DFT results

When orthorhombic CoIr2 in Immm is calculated with r2SCAN, the mean formation energy of a set of vacancies is 1.81 eV.
We ran SCAN on spinel MgV2O4 in Fd-3m (remark: the magnetic order is undecided) and found that its net magnetic moment μ is 0.29 μB per atom.
When tetragonal ordered In0.5Ga0.5As in I-42d is calculated with r2SCAN, the mass density is 5.45 g/cm³, the decomposition energy ΔEd (compound minus competing phases) is 9 meV per atom and the cohesive energy is 3.16 eV per atom.
When the tetragonal Cr5B3(110) surface in I4/mcm (ISPIN = 1) is calculated with r2SCAN, the surface formation energy is 3.88 J/m².
We ran r2SCAN on monoclinic Mg11V10O21 in C2/m and found that its rigidity modulus is 114 GPa and its elastic modulus is 283 GPa.
We ran r²SCAN+rVV10 on tetragonal Cu2GaAlTe4 in I-4 and found that its mass density is 5.64 g/cm³, its decomposition energy ΔEd (compound minus competing phases) is 1 meV per atom and its cohesive energy is 3.47 eV per atom.
When tetragonal Ca4Sb2Te in I-42d is calculated with r²SCAN+rVV10, the rigidity modulus is 27 GPa and the elastic modulus is 66 GPa.
When rhombohedral LaBi5Se4S4 in R-3m is calculated with r²SCAN+rVV10, the E_f is -0.63 eV per atom.
We ran LDA on hexagonal Hf5Si3 in P6_3/mcm (compare: mixture) and found that its DFT-LDA atomic volume is 17.56 Å3/atom and its energy of formation ΔEf (DFT-LDA) is -0.804 eV per atom. Experimentally, it has a formation enthalpy of -559 kJ/mol (298 K).
When the rhombohedral Cr2GeC(10-17) surface in R-3m is calculated with r2SCAN, the surface formation energy is 1.57 J/m².
When cubic Pt4Si7 in Fd-3m is calculated with PBEsol, the volume is 16.7 Å3/atom.
When tetragonal Tl2RuO6 in P4_2/mnm is calculated with r2SCAN, the bulk modulus B0 is 127 GPa.
We ran r²SCAN+rVV10 on Y8Bi7Te9 in P-4m2 and found that its rigidity modulus is 34 GPa and its elastic modulus is 86 GPa.
We ran HSE06 on KBiO3 in P-3c1 and found that its E_f is -1.10 eV per atom.
We ran r2SCAN on tetragonal Hf3Ni6Si8 in P4/mmm and found that its rigidity modulus is 97 GPa and its elastic modulus is 247 GPa.
When orthorhombic LiSr4BiTe3 in Pbcm is calculated with r²SCAN+rVV10, the mass density is 5.04 g/cm³, the decomposition energy ΔEd (compound minus competing phases) is 39 meV per atom and the cohesive energy is 3.81 eV per atom.